Compound; Symmetry; Case; Theory; Remark; Result
HfZrGe2O8; Cm; at 20 GPa; r²SCAN; without LO-TO splitting; maximum zone-center phonon frequency (no LO-TO splitting) 889 1/cm
Ba2SiO4; P21/m; -; DD-PBE0; -; calculated band gap E_g 7.48 eV